hybrid DFT (HSE06) run on rhombohedral TlAg3O2 [R-3m, no. 166], 7.5 GPa finished: calculated band-gap energy = 0.00 eV
WC run on CuO, sheet finished: D(E) averaged from about 0.4 eV below to about 0.4 eV above E_F = 0.456 states/eV per atom
DFT (r2SCAN) run on monoclinic Hf5NbC6 [C2/m, no. 12], -2% (001) biaxial strain finished: a-axis length = 16.58 Å, unit-cell parameter b = 3.191 Å, c-axis lattice parameter = 5.677 Å, crystal density = 12.36 g/cc, mean nearest-neighbour distance = 2.266 Å, smallest first-neighbour distance of carbon = 2.247 Å
DFT-PBEsol run on orthorhombic Nb2TiVO8 [Pmmm, no. 47], -1.5% (001) biaxial strain finished: a-axis length = 2.908 Å, unit-cell parameter b = 6.540 Å, c-axis lattice parameter = 6.746 Å, crystal density = 5.341 g/cc, mean nearest-neighbour distance = 1.956 Å, smallest first-neighbour distance of titanium = 1.948 Å
AM05 run on Al2NP [P3m1], +2% biaxial strain in the (0001) plane (remark: without LO-TO splitting) finished: highest phonon wavenumber at q = 0 (without LO–TO splitting) = 646 cm-1
DFT-PBE run on orthorhombic MgGeSb2 [Pna2_1, no. 33] (remark: doubtful: the gap is so narrow that the bands may be inverted) finished: direction-averaged hole mass m_h (harmonic mean) = 0.074 m0
DFT-PBE run on cubic Cs2CuBiCl6 [Fm-3m, no. 225], 4 GPa finished: atomic volume = 27.2 Å³ per atom
CHGNet 0.3.0+D3(BJ) (machine-learned potential) run on monoclinic HfGeTi2O8 [P2, no. 3], +2.4% equibiaxial strain in (001), other strain components zero finished: strain energy E_s = 18.57 meV/atom, average in-plane stress (tensile positive) = 9.647 GPa
MS2 run on TiIn [P4/mmm] finished: frequency of the lowest Γ-point optical mode (negative values denote imaginary frequencies) = 116.4 cm-1
PBE+D3(BJ) run on tetragonal ZrGeTe [P4/nmm, no. 129], uniaxially strained by -1.2% along [001] finished: average lateral strain = 0.277 %
HSE06@PBE run on monoclinic ordered Ga0.75Al0.25As [Cm, no. 8], -3% (010) biaxial strain finished: calculated band-gap energy = 1.23 eV [lab value: Ga0.75Al0.25As (alloy, F-43m): band gap 1.81 eV (film, 300 K, direct, reflectivity)]
DFT (LDA) run on orthorhombic CoFe [Cmmm, no. 65] finished: net magnetic moment μ = 2.15 μ_B/atom [lab value: CoFe (Pm-3m): saturation moment per atom 2.5 μB (0 K)]
DFT-PBE run on Mo9CoB6 [I4/m] finished: a-axis length = 5.757 Å, c-axis lattice parameter = 11.06 Å
DFT-PBE run on β-ZnPd [P4/mmm, no. 123] finished: D(E) averaged from about 0.2 eV below to about 0.2 eV above E_F = 0.218 states/eV per atom, average electron speed at the Fermi level = 11.21 10⁵ m/s
DFT (LDA) run on ZrTe2, sheet finished: work function φ = 5.11 eV
rSCAN run on tetragonal Hf2W3N5 [I4/mmm, no. 139] (remark: doubtful) finished: D(E) averaged from about 0.2 eV below to about 0.2 eV above E_F = 0.381 states/eV per atom